Calculated properties

At the r2SCAN level, Mg2HfO4 (space group C2/m, No. 12) (-2.25% biaxial strain in the (100) plane) shows a maximum first-shell Mg–neighbour separation r_max of 2.022 Å and a (100) out-of-plane strain of 2.270 %.